DFT (PBEsol) gives the (001) facet of MnCaF6 (space group Fm-3m) (12.1 Å film) a theoretical energy gap of 1.99 eV. r2SCAN meta-GGA predicts that the (001) surface of ZnVO3 (space group Pnma) (7.5 Å film) has a net magnetic moment μ of 0.20 μB per atom. HSE06 hybrid DFT predicts that the (100) facet of Al3Au3La (space group Pmmn) (8.8 Å film) has a theoretical energy gap of 0.00 eV. MACE-MPA-0 (machine-learned potential) predicts that Ni7Ca3Si2 (space group R-3m) has a formation energy of -0.42 eV/atom. r2SCAN meta-GGA gives a neutral H interstitial in MgZrSi2O7 (space group C2) (33-atom cell) a net spin magnetic moment per cell of 1 Bohr magnetons and a maximum local spin moment of 0.661 Bohr magnetons. r²SCAN+SOC predicts that a neutral Mg vacancy (6-fold site) in Mg2Pd (space group I41/amd) (48-atom cell, Mg-rich) (remark: doubtful: it includes the strain energy of another functional's geometry) has a formation enthalpy of 1.69 eV. GAM gives the (010) surface of CoPt3Ni2 (space group Cmmm) (11.4 Å film) a net magnetic moment μ of 0.82 μB per atom. r2SCAN meta-GGA predicts that Zr3Co (space group Cmcm) has a formation energy of -0.15 eV/atom.